Simulation summary

NbAs (space group I41md), (110) in-plane biaxial strain of -2% by LDA -> strain energy Es 19.13 meV per atom, mean in-plane stress σ∥ (positive = tensile) -9.438 GPa